DFT results

- decomposition of MoO2Br2* to MoOBr2* + O* over silicon-terminated Mo3Si(110) with preadsorbed chlorine (7.4 atoms/nm²), 1.35 nm² of surface per periodic cell: harmonic transition-state theory on rev-vdW-DF2 (remark: this method missed its lab check on clean surfaces' barriers; the saddle has no imaginary mode on a rigid slab; the layer rearranges into a higher form than its reference, and a lower one may exist; may be too fast, as any rise to the separated fragments isn't counted) log10 of the reaction probability per collision from the gas (300 °C, if the layer doesn't block it) -0.9